We ran r2SCAN meta-GGA on Y5Co2Pt (I4/mcm) and found that its nearest-neighbour Co–Co distance is 2.18 Å, its closest Y–Co contact distance is 2.90 Å and its closest Y–Pt contact distance is 3.06 Å.